Simulation summary

We ran DFT-r2SCAN on the complex formed by a Ga-for-In substitution and a Ti-for-In substitution (GaIn–TiIn) in bixbyite In2O3 [No. 206] and found that its double donor level (+/2+) above E_v is -0.26 eV.